Calculated properties

At the r2SCAN+rVV10 on rescaled r2SCAN geometries level, I at a vacancy trap on the Al sublattice of Ni3Al [Pm-3m, No. 221] (remark: not checked against measurements; run without spin, though r2SCAN would give the crystal moments; the lowest interstitial has a host atom off its site, which may take a high barrier to reach; in the undisturbed crystal it would dissolve less, bind to vacancies much more strongly and perhaps move faster; the small cell strains the interstitial, raising its energy) shows a log₁₀(N_vac/N_host) for a trapped I fraction of 0.5 at T = 100 °C of -89.6, a log₁₀(N_vac/N_host) for a trapped I fraction of 0.5 at T = 400 °C of -49.1 and a log₁₀(N_vac/N_host) for a trapped I fraction of 0.5 at T = 800 °C of -30.3.

According to PBEsol on rescaled r2SCAN geometries, I trapped at a vacancy of Ir in IrAl [Pm-3m] (remark: not checked against measurements; the real crystal is probably full of vacancies, unlike this ideal one; the small cell strains the interstitial, raising its energy) has a log₁₀(N_vac/N_host) for a trapped I fraction of 0.5 at T = 100 °C of -86.7, a log₁₀(N_vac/N_host) for a trapped I fraction of 0.5 at T = 400 °C of -47.9 and a log₁₀(N_vac/N_host) for a trapped I fraction of 0.5 at T = 800 °C of -30.0.